Computed values

Crystal & Symmetry & Case & Method & Remark & Magnetization M [μB/atom] & measured \\
\hline
FeAl & Imma & +3% biaxial strain in the (001) plane, other dimensions held & MS-PBEl & doubtful: it relaxed to a cell whose proportions differ from the given one's by over 8% & 1.03 & - \\
D03 Fe$_{3}$Al & - & +2.4% biaxial strain in the (111) plane & LDA & - & 1.55 & unstrained Fe3Al (Fm-3m): saturation moment per atom 1.3 μB \\
Co$_{2}$RhAl$_{3}$ & P4/mmm & - & AM05+SOC & - & 0.00 & - \\
YMn2Ge2 & I4/mmm, tetragonal & - & r2SCAN & - & 1.48 & - \\
FeAsF6 & R-3 & - & LDA+U & not the ground state & 0.62 & - \\
FePdP & P4/nmm & - & HSE06 & - & 0.64 & - \\
MnPtNi4 & Cmmm & -0.75% uniaxial strain along [100] & HSE06 & - & 1.34 & - \\
YTiS & P4/nmm & - & r2SCAN+SOC & - & 0.28 & - \\
MgLu$_{2}$IrO$_{6}$ & R-3 & - & r2SCAN & - & 0.10 & - \\
TaNiCo & P6$_{3}$/mmc & on the lattice of TaIrCo & HSE06 & - & 0.69 & - \\
LuCoPO & P4/nmm & +1.5% biaxial strain in the (001) plane & PBEsol & - & 0.12 & - \\
Mn3HgTe4 & R3m & - & HSE06 & not the ground state & 1.88 & - \\